First-principles data

| Compound | Space group | Case | Theory | Remark | Total spin moment per cell [μB] | Highest spin magnetic moment among all atomic sites [μB] |
|---|---|---|---|---|---|---|
| rhombohedral BaLa2RuO6 | R-3, no. 148 | neutral H_i center, 40-atom cell | r2SCAN+D3(BJ)-ATM | - | 7 | 1.307 |
| rhombohedral NaBi2TaO6 | R3, no. 146 | neutral Ta_Na center, 40-atom cell | OFR2 | - | 2 | 0.758 |
| Li4SrAs2 | R-3m | Si substituting for As, 1 in 14 | PBEsol | doubtful | 0.136 | 0.027 |
| tetragonal SnS2 | I41/amd, no. 141 | Rh_Sn center, 1 in 8 | WC | doubtful | 0.001 | 0.000 |